Calculated properties

With DFT (r2SCAN), we obtain for the (103) surface of CdNi2O4 (space group I41/amd) (remark: may be polar) a γ<sub>surf</sub> of 1.09 J/m². Calculations on mercury zinc oxide (HgZn<sub>2</sub>O<sub>3</sub>) (space group Fdd2) with derived from HSE06, and from the study of doping limits (r2SCAN, against HSE06's band edges) yield a separation of the n-type and p-type Fermi-level pinning energies of 1.60 eV. Calculations on PbSb<sub>2</sub>O<sub>6</sub> (space group P-31m) with HSE06 with spin-orbit coupling where it matters, at 300 K yield a HSE06 electron DOS mass of 0.41 mₑ. With DFT (PBEsol), we obtain for a (10-14)-oriented surface of calcite-type ScBO<sub>3</sub> a VBM depth below vacuum of 6.87 eV.